Calculated properties

## YbFe4Al8 [I4/mmm]
r2SCAN results
net magnetic moment μ: 0.58 μB/atom

## FePCl8 [Pbcm]
r2SCAN+U+rVV10 results
net magnetic moment μ: 0.00 μB/atom

## Sr2AlTiS5 [Cmc21]
r2SCAN results
net magnetic moment μ: 0.00 μB/atom

## Ba2Zr6PCl17 [I4/m]
r2SCAN+rVV10 results
net magnetic moment μ: 0.00 μB/atom

## Sr3LaFe4O12 [Im-3m]
r2SCAN+U results
net magnetic moment μ: 0.85 μB/atom

## Ni4PdPt5 [Pmmm]
r2SCAN results
net magnetic moment μ: 0.59 μB/atom

## Na6CuCl8 [I4/mmm]
r2SCAN results
net magnetic moment μ: 0.00 μB/atom

## Na2MnInS4 [P2/m]
r2SCAN results
net magnetic moment μ: 0.50 μB/atom

## KYMnSe3 [Cmcm]
r2SCAN+rVV10 results
net magnetic moment μ: 0.00 μB/atom

## NaAg2NiCl6 [P1]
r2SCAN+U results
net magnetic moment μ: 0.00 μB/atom

## K2PaNpO6 [Fm-3m]
r2SCAN results
net magnetic moment μ: 0.20 μB/atom

## MnZrS4 [P2/m]
r2SCAN+rVV10 results
net magnetic moment μ: 0.00 μB/atom